First-principles data

- tetragonal CaAl₄ in I4/mmm, tetragonal, random distribution of Al on the Ca sublattice, c = 6.0/100 per lattice site, or 30% relative to Ca sites only: PBEsol (remark: the lattice partly rebuilt itself on relaxing; a cell changed shape, which a film might not allow) typical nearest-neighbour Ca–Ca separation 4.04 Å, typical shortest Ca–Al distance for each Ca atom 3.16 Å, typical nearest-neighbour Al–Al separation 2.61 Å